Computed values

Calculations on Mn3N2 in R-3c with DFT-r2SCAN yield a mean Bader charge (Mn) of 1.09 e and a mean Bader charge (N) of -1.64 e.
With r2SCAN shifted to the HSE06 gap, we obtain for Sr$_2$BiGaO$_5$ in Cmc2$_1$ an onset of direct absorption at 1 per μm of 3.33 eV, a theoretical onset above band gap of 0.25 eV, an onset of direct absorption at 10 per μm of 4.08 eV, a direct absorption at 589 nm of 0.00 per μm and an efficiency of an ideal solar cell 0.5 μm thick by direct absorption of 1.9 %.